{"formula": "amorphous oxide with a metal composition of In:Ga:Zn = 1:4:1", "case": "Zn atom (neighbours O at 1.94, 2.02, 2.03 and 2.04 Å; nearest metal In at 3.03 Å; 2.08 Å from the defect) at an O vacancy holding one H (charge 0; as H on metal; the missing O was bonded to 2 Ga and 1 Zn; nearest metals Ga at 1.8 Å, Ga at 1.9 Å, Zn at 2.1 Å, Zn at 3.5 Å and In at 3.7 Å)", "xc": "r2SCAN meta-GGA", "remark": "not checked against measurements; a learned potential made the glass; it may ionize in a larger cell; the isotropic part lacks core polarization; this form is never the stable one in HSE06", "isotropic ⁶⁷Zn hyperfine coupling [MHz]": 30.8, "principal ⁶⁷Zn hyperfine value (smallest in size) [MHz]": 27.3, "principal ⁶⁷Zn hyperfine value (middle in size) [MHz]": 28.3, "principal ⁶⁷Zn hyperfine value (largest in size) [MHz]": 36.8}